r2SCAN meta-GGA run on Ga2Mg5Sr (space group Immm, No. 71), (011)-oriented surface, top layer Sr, then Mg finished: work function = 2.5 eV